At the r2SCAN level, aluminum substituting for cobalt in a sheet of CoPtSe4 (1 in 6) shows a substitution energy E_sub of -1.38 eV.
According to PBEsol, gallium substituting for silicon in TiMnRuSi (No. 216) (1 in 8) has a mean density of states in a window of roughly ±0.4 eV centred on EF of 0.822 states/eV per atom, a spin polarization P close to the Fermi level of -59.51 %, a net spin magnetic moment per cell of 8.069 μB and a largest local magnetic moment (spin contribution) of 1.107 μB.
According to optB88-vdW, CuSnSb (No. 156) has a volume per atom of 23.8 Å3/atom.
According to r2SCAN+rVV10, cadmium substituting for aluminum (site 6 of 6) in aluminum(III) oxide (No. 6) (1 in 12) has a net spin magnetic moment per cell of 1 μB and a largest local magnetic moment (spin contribution) of 0.280 μB.
At the PBEsol+DMFT level, the (110) TaMn4Al3 surface (No. 123) (6.3 Å film) shows a largest screened d-shell local moment in the paramagnetic phase of 3.360 μB and a maximum short-time (τ = 0) d-shell moment of 3.531 μB.
At the HSE06 level, germanium substituting for nitrogen in pyrite platinum dinitride (1 in 16) (remark: doubtful) shows a computed largest eigenvalue gap in the neighborhood of the Fermi level of 0.963 eV, a net spin magnetic moment per cell of 0.250 μB and a largest local magnetic moment (spin contribution) of 0.016 μB.
According to PBEsol+SOC, dichromium boride (No. 140) has a mean density of states in a window of roughly ±0.2 eV centred on EF of 0.898 states/eV per atom.
At the HSE06 level, a neutral tin-on-platinum antisite (site 4 of 4) in Pt9ZnSn2 (No. 123) (24-atom cell) shows a mean density of states in a window of roughly ±0.4 eV centred on EF of 0.216 states/eV per atom.
According to HSE06, silicon substituting for aluminum (site 2 of 2) in ordered In0.25Ga0.25Al0.5P (No. 82) (1 in 10) has a computed largest eigenvalue gap in the neighborhood of the Fermi level of 2.255 eV and a computed E_gap (HOMO-LUMO) of 0.000 eV.
At the MACE-MPA-0 (machine-learned potential) level, the (0001) surface of Ag3Zn3In (P63/m) (11.6 Å film) shows a surface energy per unit area of 0.60 J m-2.
At the r2SCAN+D3(BJ) level, As4Se3SBr4 (No. 8) shows a volume per atom of 26.4 Å3/atom.
According to HSE06, arsenic substituting for antimony in Ca6NiSb2 (No. 189) (1 in 12) has a mean density of states in a window of roughly ±0.4 eV centred on EF of 0.479 states/eV per atom.
At the PBEsol level, the (100) Ti2Pd3 surface (No. 63) (7.0 Å film) shows a mean density of states in a window of roughly ±0.2 eV centred on EF of 1.300 states/eV per atom.
According to PBEsol, a neutral Cu vacancy in DyFe4Cu3O12 (Im-3) (40-atom cell, from the pure elements) has a formation energy E_f of 1.35 eV.
According to MS0, ordered BaAl2Si1.5Ge0.5 (No. 115) has a mean density of states in a window of roughly ±0.4 eV centred on EF of 0.298 states/eV per atom.
At the PBEsol level, Ba2La2Co4O11 (Pmmm) shows a mean density of states in a window of roughly ±0.4 eV centred on EF of 0.686 states/eV per atom, a spin polarization P close to the Fermi level of -62.16 % and a largest local magnetic moment (spin contribution) of 1.843 μB.
According to PET-OMAD-S (machine-learned potential), lanthanum substituting for yttrium in YSc2Pd4Zn (No. 166) (1 in 4) has a substitution energy E_sub of 0.39 eV.
At the r2SCAN+D3(BJ) level, a neutral missing selenium atom (site 8 of 8) in ordered In0.625Ga0.375Se (No. 6) (32-atom cell) shows a mean radial displacement of the defect's first coordination shell (positive outward) of -0.187 Å and a greatest distance moved by any host atom of 0.451 Å.
According to PET-OMat-S (machine-learned potential), the (100) surface of Pd4Au3Al (I4/mmm) (10.2 Å film) has a surface energy per unit area of 1.17 J m-2.
At the r2SCAN level, the (010) manganese gallium oxide surface (No. 12) (7.5 Å film) (remark: not the ground state) shows a largest local magnetic moment (spin contribution) of 4.361 μB.
At the r2SCAN+rVV10 level, manganese substituting for cobalt in PtCoO2 delafossite (1 in 7) (remark: doubtful: it includes the strain energy of another functional's geometry) shows a substitution energy E_sub of -0.93 eV.
According to HSE12s, a (11-20) surface slab of RbNaTlBi (about 11 Å thick (on the ordered crystal's own axes)) has an electron affinity of 2.22 eV.
At the HSE06 level, the (101) BaBe2N2 surface (No. 140) (9.3 Å film) shows a mean distance to the closest neighbouring atom of 1.803 Å, a height difference between the highest and lowest nuclei in the film of 7.346 Å and a min. internuclear distance of 1.488 Å.
According to HSE06+SOC, rhenium substituting for magnesium in NiAs-type magnesium telluride (1 in 18) has a computed E_gap (HOMO-LUMO) of 1.178 eV, a net spin magnetic moment per cell of 0.912 μB, a largest local magnetic moment (spin contribution) of 0.870 μB and a highest atom-resolved orbital moment mL in absolute value of 0.679 μB.